1. double perovskite barium indium niobate: HSE06 high-frequency dielectric constant ε$_∞$ 4.31, refr. index 2.08, birefringence 0.000, reflectivity below the band gap 0.122, electronic contribution to the polarizability 17.9 Å³ per formula unit
2. yttrium gallium garnet (Y$_3$Ga$_5$O$_{12}$): HSE06 high-frequency dielectric constant ε$_∞$ 3.66, refr. index 1.91, birefringence 0.000, reflectivity below the band gap 0.098, electronic contribution to the polarizability 26.0 Å³ per formula unit; vs experimental value: electronic permittivity 3.72 (garnet), refractive index 1.93 (single crystal, at 633 nm)
3. K3Y(BO3)2 in Pnnm: HSE06 high-frequency dielectric constant ε$_∞$ 2.61, refr. index 1.62, birefringence 0.076, reflectivity below the band gap 0.055, electronic contribution to the polarizability 14.7 Å³ per formula unit
4. Ba$_2$Cu$_2$ThSe$_5$ in C2/m, no. 12: HSE06 high-frequency dielectric constant ε$_∞$ 6.60, refr. index 2.57, birefringence 0.169, reflectivity below the band gap 0.193, electronic contribution to the polarizability 40.9 Å³ per formula unit
5. H5K3Mn in I4/mcm: r2SCAN and HSE06 high-frequency dielectric constant ε$_∞$ 2.84, ionic dielectric constant 5.61, refr. index 1.69, birefringence 0.011, reflectivity below the band gap 0.065, electronic contribution to the polarizability 15.0 Å³ per formula unit
6. Ba$_3$PtO$_4$ in I4/mmm, no. 139: HSE06 high-frequency dielectric constant ε$_∞$ 4.62, refr. index 2.15, birefringence 0.169, reflectivity below the band gap 0.133, electronic contribution to the polarizability 19.0 Å³ per formula unit
7. Cd2TeSe in P3m1: r2SCAN and r2SCAN+rVV10 high-frequency dielectric constant ε$_∞$ 7.01, ionic dielectric constant 3.17, refr. index 2.65, birefringence 0.023, reflectivity below the band gap 0.204, electronic contribution to the polarizability 20.0 Å³ per formula unit
8. YCu$_2$InO$_4$ in P$\bar{3}$m1, no. 164: HSE06 high-frequency dielectric constant ε$_∞$ 4.25, refr. index 2.06, birefringence 0.154, reflectivity below the band gap 0.120, electronic contribution to the polarizability 14.4 Å³ per formula unit